Computed values

cation-codoped polar orthorhombic HfO$_{2}$ containing Sc (3.12% of cation sites) and P (3.12% of cation sites), zero external stress, one Hf$_{30}$ScPO$_{64}$ SQS supercell, one domain, index 1 for the long axis and 3 for the polar axis, pointing along P relative to fluorite / DFT-HSE06 (remark: not checked against measurements) / piezoelectric modulus e$_{33}$: -1.23 C/m2 / piezoelectric modulus e$_{31}$: -2.14 C/m2 / piezoelectric modulus e$_{32}$: -1.55 C/m2 / piezoelectric modulus e$_{15}$: -0.32 C/m2 / piezoelectric modulus e$_{24}$: 0.50 C/m2
cation-codoped polar orthorhombic Hf$_{0.5}$Zr$_{0.5}$O$_{2}$ containing Ca (3.12% of cation sites) and W (3.12% of cation sites), zero external stress, one Hf$_{15}$Zr$_{15}$CaWO$_{64}$ SQS supercell, one domain, index 1 for the long axis and 3 for the polar axis, pointing along P relative to fluorite / DFT-HSE06 (remark: not checked against measurements) / piezoelectric modulus e$_{33}$: -1.52 C/m2 / piezoelectric modulus e$_{31}$: -2.60 C/m2 / piezoelectric modulus e$_{32}$: -1.74 C/m2 / piezoelectric modulus e$_{15}$: -0.41 C/m2 / piezoelectric modulus e$_{24}$: 0.56 C/m2